First-principles data

| formula | space group | case | method | remark | result |
|---|---|---|---|---|---|
| ScIn(AsO4)2 | I-4m2 | at 600 K | r2SCAN meta-GGA | - | lattice thermal conductivity within one 100 nm grain (a) 2.8 W/(m K); lattice thermal conductivity within one 100 nm grain (b) 2.8 W/(m K); lattice thermal conductivity within one 100 nm grain (c) 3.4 W/(m K) |
| monoclinic Ca$_{2}$NbMoO$_{6}$ | P2$_{1}$/c, no. 14 | - | r2SCAN+U | - | mean on site force constant (Ca) 116 N/m; mean on site force constant (Nb) 461 N/m; mean on site force constant (Mo) 376 N/m; mean on site force constant (O) 191 N/m |
| BaFeRhO6 | P312 | at 300 K | r2SCAN+U | - | lattice thermal conductivity (a) 7.0 W/(m K); lattice thermal conductivity (b) 7.0 W/(m K); lattice thermal conductivity (c) 3.1 W/(m K) |
| rhombohedral SrZrN$_{2}$ | R$\bar{3}$m, no. 166 | holes | r2SCAN + SOC | The undoped crystal's own electrons and holes change the coefficient by 10 μV/K or more up to 10¹⁸ per cm³ at 600 K and up to 10¹⁹ at 900 K, and the second set's often at heavier doping and lower temperature too. Those values, of which some even have their sign reversed, hang on the gap, and on giving electrons and holes the same relaxation time. r2SCAN usually makes a gap too narrow. HSE06 gives these bands a gap of 1.15 eV | Seebeck coefficient at 300 K (doping 1e+18 per cm³) 473 μV/K; Seebeck coefficient at 300 K (doping 1e+19 per cm³) 282 μV/K; Seebeck coefficient at 300 K (doping 1e+20 per cm³) 122 μV/K; Seebeck coefficient at 300 K (doping 1e+21 per cm³) 50 μV/K |